When a Fe interstitial defect in α-aluminum oxide (overall spin moment 0 μB when the defect charge is +2, 1 μB when it is +1, metastable arrangement when it is +1) is calculated with HISS (remark: the spin is unsure; a lower electronic state was found; from an extrapolated curve; such barriers missed their lab check, and real ones can be far lower), the ΔEb for electron capture, q = +2 (classical, from potential energy curves along the configuration coordinate) is 0.68 eV. When a Cl substitutional on N in 2H-aluminum nitride (M_tot = 0 μ_B at q = +2, M_tot = 1 μ_B at q = +1) is calculated with HSE06 (remark: from an extrapolated curve; such barriers missed their lab check, and real ones can be far lower), the ΔEb for electron capture, q = +2 (classical, from potential energy curves along the configuration coordinate) is 0.01 eV, the nonradiative electron capture barrier in the Marcus approximation, charge state +2 before capture is 0.02 eV and the Marcus barrier for hole capture in charge state +1 is 2.42 eV. We ran HISS on a Hg substitutional on Sn in tetragonal rutile stannic oxide (M_tot = 1 μ_B at q = -1, M_tot = 0 μ_B at q = -2) (remark: such barriers missed their lab check, and real ones can be far lower) and found that its ΔEb for electron capture, q = -1 (classical, from potential energy curves along the configuration coordinate) is 0.05 eV, its nonradiative electron capture barrier in the Marcus approximation, charge state -1 before capture is 0.07 eV and its Marcus barrier for hole capture in charge state -2 is 0.74 eV. We ran HISS on a substitutional Zn dopant paired with a substitutional Zn dopant in diamond cubic silicon in Fd-3m (M_tot = 1 μ_B at q = -1, M_tot = 0 μ_B at q = -2) (remark: such barriers missed their lab check, and real ones can be far lower) and found that its ΔEb for electron capture, q = -1 (classical, from potential energy curves along the configuration coordinate) is 1.38 eV, its nonradiative electron capture barrier in the Marcus approximation, charge state -1 before capture is 1.79 eV and its Marcus barrier for hole capture in charge state -2 is 1.31 eV. We ran r2SCAN on a Sc substitutional on Ga paired with a F substitutional on N in hexagonal gallium(III) nitride (M_tot = 0 μ_B at q = +2, M_tot = 1 μ_B at q = +1) (remark: one charge is never the lowest (negative U); one vibration describes it poorly; from an extrapolated curve; such barriers missed their lab check, and real ones can be far lower) and found that its ΔEb for electron capture, q = +2 (classical, from potential energy curves along the configuration coordinate) is 0.23 eV, its nonradiative electron capture barrier in the Marcus approximation, charge state +2 before capture is 0.22 eV and its Marcus barrier for hole capture in charge state +1 is 0.13 eV. When a Si substitutional on Hf in hafnia (HfO2) in Pca2_1 (M_tot = 1 μ_B at q = -1, M_tot = 0 μ_B at q = -2) is calculated with DD-r2SCAN (remark: such barriers missed their lab check, and real ones can be far lower), the ΔEb for electron capture, q = -1 (classical, from potential energy curves along the configuration coordinate) is 0.00 eV and the nonradiative electron capture barrier in the Marcus approximation, charge state -1 before capture is 0.00 eV. When a P substitutional on O in B4 zinc(II) oxide (overall spin moment 0 μB when the defect charge is +5, 1 μB when it is +4, metastable arrangement when it is +5) is calculated with DD-r2SCAN (remark: it has rearranged away from the named sites; the same atoms are lower as another defect; one charge is never the lowest (negative U); an unsure charge correction; such barriers missed their lab check, and real ones can be far lower), the classical hole-capture energy barrier from the crossing of the configuration-coordinate curves, initial charge +4 is 0.03 eV. We ran DD-r2SCAN on a Cd substitutional on Zr in monoclinic zirconium dioxide (M_tot = 1 μ_B at q = -1, M_tot = 0 μ_B at q = -2) (remark: one charge is never the lowest (negative U); the carrier changes its orbital on the way; the host also self-traps holes; from an extrapolated curve; such barriers missed their lab check, and real ones can be far lower) and found that its classical hole-capture energy barrier from the crossing of the configuration-coordinate curves, initial charge -2 is 0.03 eV. We ran HISS on an Y substitutional on Ti in anatase (titania) (M_tot = 2 μ_B at q = +1, M_tot = 1 μ_B at q = 0) (remark: the same atoms are lower as another defect; the host also self-traps holes; such barriers missed their lab check, and real ones can be far lower) and found that its classical hole-capture energy barrier from the crossing of the configuration-coordinate curves, initial charge 0 is 0.01 eV and its Marcus barrier for hole capture in charge state 0 is 0.01 eV. We ran DD-r2SCAN on a Na interstitial defect paired with a Ge substitutional on Si in α-quartz silicon dioxide in P3_221 (overall spin moment 1 μB when the defect charge is 0, 0 μB when it is -1, metastable arrangement when it is 0) (remark: it has rearranged away from the named sites; one charge is never the lowest (negative U); such barriers missed their lab check, and real ones can be far lower) and found that its ΔEb for electron capture, q = 0 (classical, from potential energy curves along the configuration coordinate) is 1.67 eV and its nonradiative electron capture barrier in the Marcus approximation, charge state 0 before capture is 1.79 eV. When interstitial O paired with interstitial O in IGZO (InGaZnO4) in P2/m (ordered cations, spin moment of 1 μB in the -1 charge state and 0 μB in the -2 charge state) is calculated with DD-r2SCAN (remark: one charge is never the lowest (negative U); the pair isn't bound at some charges; such barriers missed their lab check, and real ones can be far lower), the ΔEb for electron capture, q = -1 (classical, from potential energy curves along the configuration coordinate) is 0.00 eV, the nonradiative electron capture barrier in the Marcus approximation, charge state -1 before capture is 0.00 eV and the Marcus barrier for hole capture in charge state -2 is 0.33 eV. When an O vacancy paired with a Ti substitutional on Ga in β-gallium(III) oxide in C2/m (with the Ga site 6-coordinated by O (⟨d⟩ = 2.00 Å) and the O site 3-coordinated by Ga (⟨d⟩ = 1.87 Å), net spin moment 0 μ_B at q = +1, 1 μ_B at q = 0) is calculated with DD-r2SCAN (remark: the pair isn't bound at some charges; from an extrapolated curve; such barriers missed their lab check, and real ones can be far lower), the ΔEb for electron capture, q = +1 (classical, from potential energy curves along the configuration coordinate) is 0.05 eV. When a H interstitial defect paired with a Ga substitutional on Si in zinc-blende SiGe in F-43m (ordered-alloy cell, spin magnetization 1 μB with defect charge -1 and 0 μB with defect charge -2, defect charge -1 taken in a metastable atomic arrangement) is calculated with HISS (remark: one charge is never the lowest (negative U); the pair isn't bound at some charges; such barriers missed their lab check, and real ones can be far lower), the ΔEb for electron capture, q = -1 (classical, from potential energy curves along the configuration coordinate) is 0.13 eV and the nonradiative electron capture barrier in the Marcus approximation, charge state -1 before capture is 0.31 eV. We ran DD-r2SCAN on an Os substitutional on In in zinc-blende indium(III) phosphide (M_tot = 0 μ_B at q = +1, M_tot = 1 μ_B at q = 0) (remark: from an extrapolated curve; such barriers missed their lab check, and real ones can be far lower) and found that its ΔEb for electron capture, q = +1 (classical, from potential energy curves along the configuration coordinate) is 0.12 eV. When a N interstitial defect in HZO (HfZrO4) in Pc (overall spin moment 0 μB when the defect charge is +3, 1 μB when it is +2, metastable arrangement when it is +2) is calculated with HISS (remark: the carrier changes its orbital on the way; one vibration describes it poorly; from an extrapolated curve; such barriers missed their lab check, and real ones can be far lower), the ΔEb for electron capture, q = +3 (classical, from potential energy curves along the configuration coordinate) is 0.10 eV. We ran HSE06 on a H interstitial defect paired with an As substitutional on Si in 4H-silicon carbide (at a hexagonal (h) Si lattice site, total spin moment 0 μB in the +2 charge state and 1 μB in the +1 charge state, a metastable rather than ground state in the +1 charge state) (remark: one charge is never the lowest (negative U); the pair isn't bound at some charges; one vibration describes it poorly; such barriers missed their lab check, and real ones can be far lower) and found that its classical hole-capture energy barrier from the crossing of the configuration-coordinate curves, initial charge +1 is 0.09 eV. When a Ca substitutional on Y in cubic yttria in Ia-3 (Y site, CN = 6 (O), d_avg = 2.28 Å, M = 2 μB (q = +1), 1 μB (q = 0)) is calculated with DD-r2SCAN (remark: the same atoms are lower as another defect; the host also self-traps holes; from an extrapolated curve; such barriers missed their lab check, and real ones can be far lower), the classical hole-capture energy barrier from the crossing of the configuration-coordinate curves, initial charge 0 is 0.00 eV and the Marcus barrier for hole capture in charge state 0 is 0.01 eV. We ran DD-r2SCAN on a Rh substitutional on Ga in zinc-blende gallium(III) arsenide (M_tot = 2 μ_B at q = 0, M_tot = 3 μ_B at q = -1) (remark: the spin is unsure; the carrier changes its orbital on the way; such barriers missed their lab check, and real ones can be far lower) and found that its ΔEb for electron capture, q = 0 (classical, from potential energy curves along the configuration coordinate) is 0.48 eV, its nonradiative electron capture barrier in the Marcus approximation, charge state 0 before capture is 0.54 eV and its Marcus barrier for hole capture in charge state -1 is 0.55 eV. We ran DD-r2SCAN on a substitutional N dopant paired with a substitutional C dopant in diamond-cubic germanium (overall spin moment 0 μB when the defect charge is -1, 1 μB when it is -2, metastable arrangement when it is -1) (remark: it has rearranged away from the named sites; one charge is never the lowest (negative U); depends on the cell's size; from an extrapolated curve; such barriers missed their lab check, and real ones can be far lower) and found that its ΔEb for electron capture, q = -1 (classical, from potential energy curves along the configuration coordinate) is 0.20 eV. We ran HSE06 on a Ge vacancy in argutite (germania) (M_tot = 2 μ_B at q = -2, M_tot = 1 μ_B at q = -3) (remark: the carrier changes its orbital on the way; from an extrapolated curve; such barriers missed their lab check, and real ones can be far lower) and found that its ΔEb for electron capture, q = -2 (classical, from potential energy curves along the configuration coordinate) is 0.03 eV. We ran HISS on a Te substitutional on O in bixbyite indium(III) oxide in Ia-3 (overall spin moment 1 μB when the defect charge is +3, 0 μB when it is +2, metastable arrangement when it is +2) (remark: it has rearranged away from the named sites; one charge is never the lowest (negative U); the host also self-traps holes; from an extrapolated curve; such barriers missed their lab check, and real ones can be far lower) and found that its classical hole-capture energy barrier from the crossing of the configuration-coordinate curves, initial charge +2 is 0.28 eV.